Cr2 Hf2 N6 Nb1 Ta1 (C2) / HSE06 (remark: doubtful) / ΔH_mix relative to HfNbCrN3 (C2/m) and HfTaCrN3 (C2/m): -7.647 meV atom⁻¹